Simulation summary

diamond (C), substitutional Ni, charge +2 | HSE06 hybrid DFT (remark: from a small supercell, whose images affect the defect strongly) | Ni–C distance to the 4 nearest C neighbors: 1.76 Å | radial force constant kr between Ni and each of its 4 nearest C neighbours: 21.7 eV/Å²